Cu5In (space group P-6m2)
functional: LDA
E_form: 0.25 eV/atom

tetragonal Ag2TeI4 (space group I4/m, #87), -1.6% (100) biaxial strain
functional: r2SCAN
lowest zone-center optical phonon frequency (negative if imaginary): 33.95 cm⁻¹

monoclinic V3TaCN (space group Cm, #8)
functional: HSE06
remark: doubtful: it includes the strain energy of another functional's geometry
E_form: -0.79 eV/atom

YNbO4 (space group Cmcm)
functional: PBEsol
Debye temperature Θ_D from the average sound velocity: 345.8 K